Computed values

ωB97M-V//ωB97X-D3(BJ) predicts that the gas-phase dissociative ionization e⁻ + SiCl(SH) → SiCl + SH⁺ + 2 e⁻ (remark: not checked against measurements) has a thermochemical threshold energy at 0 K of 14.09 eV.